Calculated properties

ordered AlSb0.5P0.5 (space group P-4m2, tetragonal) by PBE → enthalpy of mixing ΔH_mix from the F-43m end members AlP and AlSb 74.44 meV atom⁻¹
ordered AlSb0.25P0.75 (space group P-43m, cubic) by r2SCAN (remark: doubtful: it includes the strain energy of another functional's geometry) → enthalpy of mixing ΔH_mix from the F-43m end members AlP and AlSb 63.99 meV atom⁻¹